According to r2SCAN+rVV10, Rh on the Zn site in ordered Mg0.5Zn0.5Se [No. 115] (alloy with an ordered atomic arrangement) has a distance from the Rh atom to its nearest neighbour, Se (charge -1) of 2.51 Å and a displacement of the Rh atom from the lattice site (charge -1) of 0.37 Å.